With r²SCAN+rVV10, we obtain for Co3ZnGa2 [P4/mmm] a calculated band gap of 0.00 eV.